r2SCAN meta-GGA gives an O atom (bonded to 3 In and 1 Zn; 3.31 Å from the defect) at interstitial H (charge -1; as H on metal; nearest metals In at 1.9 Å, In at 2.2 Å, In at 2.7 Å, In at 2.8 Å and Ga at 2.9 Å) in non-crystalline In–Ga–Zn oxide with [In]:[Ga]:[Zn] = 3:2:1 (remark: not checked against measurements; a learned potential made the glass; usually not the lowest form at this charge; without the cell's charged background, about 0.2 eV higher per unit of positive charge; with the core hole its sign may differ) an O 1s binding energy shift without final-state effects, relative to the O average in the defect-free film of -0.02 eV and an initial-state O 1s core-level shift (CLS) from the same atom's binding energy in the pristine structure of -0.36 eV.
r2SCAN meta-GGA gives In_As in the vicinity of the HfO2/InAs(001) (In-terminated) interface (1.1 Å into the InAs from interface 2, the lower cation-terminated (001) face of InAs against HfO2, at a site bonded to 4 In) (remark: one site in one model; includes a wider rearrangement of the stack; not converged with the cell's size; the same calculation in HSE06 missed its lab check) a U_eff (q = +3) of -0.75 eV.
DFT (PBEsol) gives the band of the bend of OH bonded to three Y (the lower in wavenumber of 2 such; 2 modes per cell) at the reacting site before the step O-H* + MoO2Cl2 → O-MoO2Cl* + HCl on hydroxylated bixbyite Y2O3(111) slab carrying 3.1 bridge-bonded OH per nm² (cell area 1.9 nm²) (remark: not checked against measurements) an infrared band strength per cell for out-of-plane polarisation of 2.7 km/mol.
r2SCAN on r2SCAN+rVV10 geometries predicts that reacted MoCl5 (split into Mo (on Ta) and 5 × Cl (on Ta)) on bare Ta(110) slab (adsorbed at a surface density of 0.81 × 10¹⁴ per cm²) (remark: other products may be lower) has a Φ (with adsorbate) of 4.12 eV.